First-principles data

the transition state of the gas-phase abstraction MoOCl4 + CH3 → MoOCl3 + CH3Cl, doublet path by ωB97X-D3(BJ) => Mo-Cl distance (breaking bond) 2.26 Å, Mo-Cl Mayer bond order (breaking bond) 1.09, C-Cl distance (forming bond) 3.01 Å, C-Cl Mayer bond order (forming bond) 0.05
complex formed between MoCl₅ and HOSiH₂OSiH₂OH in the gas phase before they react to yield Mo(OSiH₂OSiH₂OH)Cl₄ and HCl, doublet; second reactant: a molecular model of a pair of neighbouring silanols; surface modeled: silica by ωB97X-D3(BJ) => Mo-Cl distance (bond that the reaction breaks) 2.29 Å, Mo-Cl Mayer bond order (bond that the reaction breaks) 1.07, H-O distance (bond that the reaction breaks) 0.98 Å, H-O Mayer bond order (bond that the reaction breaks) 0.86, Mo-O distance (bond that the reaction forms) 2.21 Å, Mo-O Mayer bond order (bond that the reaction forms) 0.32